First-principles data

crystal  symmetry  method  calculated electronic band gap [eV]
Ta<sub>5</sub>NbN<sub>6</sub>  #44  DFT (PBEsol)  0.0